First-principles data

According to rev-vdW-DF2, solid Ga2(C12H27O4Si)2(Me)4 (C12H27O4Si has SMILES CC(C)(C)O[Si]([O-])(OC(C)(C)C)OC(C)(C)C) (molecular crystal, space group Pnn2, 2 formula units per primitive cell, hypothetical packing copied from the Al analogue) has an average Ga-O bond distance of 2.004 angstrom, an average Ga-C bond distance of 1.970 angstrom, a smallest intermolecular C–H separation of 2.72 angstrom, a closest intermolecular H···H contact of 2.23 angstrom and a closest intermolecular C···C contact of 3.71 angstrom.